AM05 predicts that caesium hexachloroosmate (111) (Fm-3m) (11.7 Å film) has a total magnetic moment per atom of 0.22 μ_B/atom.

GGA-PBEsol gives NbNi (110) (P4/mmm) (9.6 Å film) an E_vac − EF of 4.15 eV.

r²SCAN gives Sc3Zn2Ga (11-20) (P-3m1) (7.0 Å film) a surface energy γ of 1.40 J m-2.

OFR2 gives a substitutional Y impurity at the Ta site (Y_Ta) in TaSn3SSe7 (P3m1) (1 in 4) a DOS within ~0.4 eV of EF of 0.155 states/eV per atom.

OFR2 predicts that NaLiCaMgBr6 (R3) has a directionally averaged hole effective mass (harmonic mean) of 1.086 m₀.

r²SCAN predicts that a substitutional Ag impurity at the Pt site (Ag_Pt) (next to 4 Mn and 8 Pt) in YMnPt6 (P4/mmm) (1 in 24) has a substitution energy of 0.64 eV.

MACE-MPA-0 (machine-learned potential) predicts that HfTiCrIr (I4/mmm) has a bulk modulus of 160 GPa.

r²SCAN predicts that NaCu3ZrTeSeS2 (Cm) has a bulk modulus of 41 GPa.